crystal & theory & interfacial energy γ [J/m^2] \\
\hline
AlN(000-1) covered by TiCu2Al & r2SCAN & 2.31 \\
Si(001) covered by Er3Si5, with segregated As & r2SCAN & 0.75 \\